Calculated properties

Task: estimate the r2SCAN result for Ni3PdCo (Cm, #8).
Answer: electronic DOS in a window of about ±0.4 eV centered on the Fermi energy 1.091 states/eV per atom, spin polarisation in the vicinity of the Fermi level -71.01 % and largest local spin magnetic moment μ_spin 1.950 μ_B

Q: What does r2SCAN give for a (010)-oriented Al2GaNiPd2Hf3 surface (Amm2, #38) (12.2 Å slab)?
A: The calculated band gap is 0.00 eV.

Task: estimate the HSE06 result for a (10-10)-oriented Ga4CuPt2Ba surface (R-3m, #166) (3.7 Å slab).
Answer: electronic DOS in a window of about ±0.2 eV centered on the Fermi energy 0.468 states/eV per atom

Q: What does rev-vdW-DF2 give for a (10-11)-oriented hexagonal close-packed Al surface (10.9 Å slab)?
A: The electronic DOS in a window of about ±0.2 eV centered on the Fermi energy is 0.479 states/eV per atom.

Q: What does r2SCAN give for O_{C} in HfSrB2C2 (P-3m1, #164) (site fraction 1/8)?
A: The ΔE_sub is -0.65 eV.

Task: estimate the OFR2 result for CoNbTe2 (Cmce, #64).
Answer: calculated band gap 0.00 eV

Q: What does HSE06 give for W_{Ti} (site 2 of 2) in Ti3Ta5C8 (C222, #21) (site fraction 1/6)?
A: The electronic DOS in a window of about ±0.4 eV centered on the Fermi energy is 0.248 states/eV per atom.

Task: estimate the rev-vdW-DF2 result for a free-standing 2D crystal of ReMoS3Se (P2/m, #10) (number of layers: 4).
Answer: vacuum work function 4.23 eV

Task: estimate the HSE06 result for the (010) surface of orthorhombic TlO4Cl (Pnma) (8.6 Å film).
Answer: ionization potential 8.33 eV

Q: What does PBEsol give for Sb_{Ta} in PdTa (P4/nmm, #129) (site fraction 1/16)?
A: The electronic DOS in a window of about ±0.4 eV centered on the Fermi energy is 0.530 states/eV per atom.

Task: estimate the TM result for Te_{Cl} (site 1 of 4) in beta-AlCuCl4 (site fraction 1/16).
Answer: net spin magnetization integrated over the cell 1.005 μ_B and largest local spin magnetic moment μ_spin 0.360 μ_B

Task: estimate the LDA+U result for GaCuDy2 (P4/mmm, #123) (remark: not the ground state).
Answer: electronic DOS in a window of about ±0.2 eV centered on the Fermi energy 0.853 states/eV per atom, Fermi-surface average of vF 2.742 10⁵ m/s, spin polarisation in the vicinity of the Fermi level 11.82 % and largest local spin magnetic moment μ_spin 5.015 μ_B